crystal, space group, case, theory, remark, O vacancy migration barrier along the lowest-energy path (machine-learning potential) [eV]
Y3SbO7, Cmcm, "ion: O, by: vacancy, directions: 1", a learned potential (on structures that it relaxed and DFT didn't), -, 0.98
AlCrO3, R-3, "ion: O, by: vacancy, directions: 1", a learned potential (on structures that it relaxed and DFT didn't), -, 1.76
TiScCaO4F, Pnma, "ion: O, by: vacancy, directions: 1", a learned potential (on structures that it relaxed and DFT didn't), here with no correction for the supercell's size, 0.52
Ca2MgTeO6, P21/c, "ion: O, by: vacancy, directions: 1", a learned potential (on structures that it relaxed and DFT didn't), -, 1.80
zirconium germanate, I4_1/a, "ion: O, by: vacancy, directions: 1", a learned potential (on structures that it relaxed and DFT didn't), -, 1.39
Ca2Sb2O7, Fd-3m, "ion: O, by: vacancy, directions: 1", a learned potential (on structures that it relaxed and DFT didn't), -, 4.20